Simulation summary

Ga2YB3N6 (P3m1) by GGA-PBE -> computed electronic band gap 0.9 eV